1. P hopping along the Rh/TiN coincidence interface (Rh(111) ∥ TiN(111), Ti-terminated), 16:13 surface unit cells, twist angle 13.9°, in-plane strain in TiN of -0.4% and -0.4%: GGA-PBEsol (remark: the same calculation in r2SCAN missed its lab check; an idealized interface; may depend on the cell's width) relative stability of the P_Rh–V_Rh pair (energy above the most stable P state there) 1.26 eV